Simulation summary

SrAuZn₂Sn in I4mm, No. 107 by HSE06 => theoretical band gap 0.00 eV
Ti₂NbIn(001) slab in Cmcm, No. 63, thickness t = 7.1 Å by r²SCAN+SOC => density of states within about 0.2 eV of the Fermi level 1.377 states/eV per atom
LaYAg₂(110) slab in Fm3̄m, No. 225, thickness t = 10.4 Å by PBEsol => work function 3.04 eV
HfNb₆Mo₂, (001) surface slab, ca. 9 Å thick, in the ordered crystal's own setting by r²SCAN => theoretical band gap 0.00 eV
SrAuAl in Pnma by r²SCAN => density of states within about 0.4 eV of the Fermi level 0.434 states/eV per atom
Pt₂Ni₃Sn₄ in P3m1, No. 156, neutral Ni vacancy defect (VNi) (next to 2 Pt and 6 Sn), 36-atom cell, μ_i = μ_i(pure element) by r²SCAN+rVV10 => formation energy 0.94 eV
Ti₆TaSiC₄ in P6̄m2, No. 187, Nb substituting for Ta (NbTa), 1-in-4 replacement by PBEsol => substitution energy 0.00 eV
cubic zinc telluride, Re substituting for Zn (ReZn), 1-in-16 replacement by HSE06 (remark: doubtful) => theoretical widest gap near the Fermi level 0.734 eV; vs observed: undoped ZnTe (sphalerite, F-43m): band gap 2.25 eV (at Γ)